Computed values

[r²SCAN] Zr2Ni21B6 [Fm-3m]: R(450 nm) = 52 %, R(550 nm) = 55 %, R(633 nm) = 55 %, R(650 nm) = 55 %
[r²SCAN] monoclinic Ga₂Zn₃Ag₃ [C2/m, no. 12]: R(450 nm) = 75 %, R(550 nm) = 75 %, R(633 nm) = 77 %, R(650 nm) = 77 %
[r²SCAN] tetragonal CuIr₄Y₂P₃ [P-4m2, no. 115]: R(450 nm) = 49 %, R(550 nm) = 49 %, R(633 nm) = 47 %, R(650 nm) = 47 %
[r²SCAN] rhombohedral Pd₂Rh₃ [R-3m, no. 166]: R(450 nm) = 75 %, R(550 nm) = 80 %, R(633 nm) = 81 %, R(650 nm) = 81 %
[r²SCAN] orthorhombic Cu₅Pd₆Ge [Immm, no. 71]: R(450 nm) = 52 %, R(550 nm) = 59 %, R(633 nm) = 64 %, R(650 nm) = 65 %
[r²SCAN] tetragonal In₅RuCa [P4/mmm, no. 123]: R(450 nm) = 60 %, R(550 nm) = 61 %, R(633 nm) = 59 %, R(650 nm) = 59 %
[r²SCAN] monoclinic Al₃Ag₅Mg₂ [C2/m, no. 12]: R(450 nm) = 71 %, R(550 nm) = 69 %, R(633 nm) = 68 %, R(650 nm) = 68 %
[r²SCAN] orthorhombic Mg₁₁Y₃ [Immm, no. 71]: R(450 nm) = 60 %, R(550 nm) = 61 %, R(633 nm) = 59 %, R(650 nm) = 58 %
[r²SCAN] tetragonal Zn₄AuCa₅ [P4/mmm, no. 123]: R(450 nm) = 49 %, R(550 nm) = 49 %, R(633 nm) = 55 %, R(650 nm) = 63 %
[r²SCAN] tetragonal Zn₄Rh₅Ta [P4/mmm, no. 123]: R(450 nm) = 49 %, R(550 nm) = 51 %, R(633 nm) = 52 %, R(650 nm) = 53 %
[r²SCAN] Ca2CoAgN [P4/mmm]: R(450 nm) = 44 %, R(550 nm) = 43 %, R(633 nm) = 44 %, R(650 nm) = 44 %
[r²SCAN] CaZn6Al [P4/mmm]: R(450 nm) = 66 %, R(550 nm) = 68 %, R(633 nm) = 76 %, R(650 nm) = 75 %
[r²SCAN] tetragonal Ir₄Ba₃Ge₁₆ [I4/mmm, no. 139]: R(450 nm) = 49 %, R(550 nm) = 49 %, R(633 nm) = 50 %, R(650 nm) = 50 %
[r²SCAN] tetragonal In₇AuLa₂ [P4mm, no. 99]: R(450 nm) = 62 %, R(550 nm) = 62 %, R(633 nm) = 62 %, R(650 nm) = 62 %
[r²SCAN] cubic Ir₄Sr₃Ge₄ [I-43m, no. 217]: R(450 nm) = 33 %, R(550 nm) = 41 %, R(633 nm) = 40 %, R(650 nm) = 41 %
[r²SCAN] tetragonal Ir₂RhTi [P4/mmm, no. 123]: R(450 nm) = 67 %, R(550 nm) = 64 %, R(633 nm) = 61 %, R(650 nm) = 60 %
[r²SCAN] monoclinic Ni₂La₃Si₄ [C2/m, no. 12]: R(450 nm) = 44 %, R(550 nm) = 49 %, R(633 nm) = 48 %, R(650 nm) = 48 %
[r²SCAN+rVV10] orthorhombic AgBa₂As₃ [Fmmm, no. 69]: R(450 nm) = 39 %, R(550 nm) = 43 %, R(633 nm) = 39 %, R(650 nm) = 38 %
[r²SCAN] Y2Pt9Cu [P4/mmm]: R(450 nm) = 62 %, R(550 nm) = 60 %, R(633 nm) = 52 %, R(650 nm) = 50 %
[r²SCAN] Ti6Ni16Ge7 [Fm-3m]: R(450 nm) = 53 %, R(550 nm) = 53 %, R(633 nm) = 58 %, R(650 nm) = 59 %
[r²SCAN] rhombohedral Zn₃Cu₄ [R-3, no. 148]: R(450 nm) = 21 %, R(550 nm) = 91 %, R(633 nm) = 95 %, R(650 nm) = 95 %
[r²SCAN] orthorhombic Al₂ZnPd₅ [Pbam, no. 55]: R(450 nm) = 56 %, R(550 nm) = 64 %, R(633 nm) = 67 %, R(650 nm) = 67 %
[r²SCAN] tetragonal Fe₃V₂Ta [P4/mmm, no. 123]: R(450 nm) = 51 %, R(550 nm) = 49 %, R(633 nm) = 53 %, R(650 nm) = 54 %
[r²SCAN] Fe3Zn4 [I4/mmm]: R(450 nm) = 49 %, R(550 nm) = 56 %, R(633 nm) = 60 %, R(650 nm) = 61 %